First-principles data

formula  space group  functional  density [g/cm3]  energy relative to competing phases [meV per atom]  energy of cohesion [eV atom⁻¹]  DOS at the Fermi level [per eV per atom]
LaNi₈  R-3m, rhombohedral  r²SCAN  8.43  108  4.62  0.90